OsFe₃B₄ in Pm, no. 6, under biaxial strain of -1% in the (001) plane by GGA-PBE => maximum first-shell Os–neighbour separation r_max 2.302 Å, ε⊥ (normal to the (001) plane) 1.178 %
Os₂Si₃ in Pbcn, no. 60, under biaxial strain of +3% in the (001) plane by GGA-PBEsol => maximum first-shell Os–neighbour separation r_max 3.147 Å, ε⊥ (normal to the (001) plane) -1.971 %
YReOs₂Si₂ in Cmmm, no. 65 by GGA-PBE => maximum first-shell Os–neighbour separation r_max 2.786 Å
OsIrS4 in P2/m, at 1.5 GPa by rVV10 => maximum first-shell Os–neighbour separation r_max 2.400 Å, relative volume change -2.338 %
OsPAs in Pmn2₁, no. 31, under 8 GPa by GGA-PBE => maximum first-shell Os–neighbour separation r_max 2.502 Å, relative volume change -3.877 %